Computed values

[B3LYP] TaNi3 (space group P21/m): net moment = 0.00 μB/atom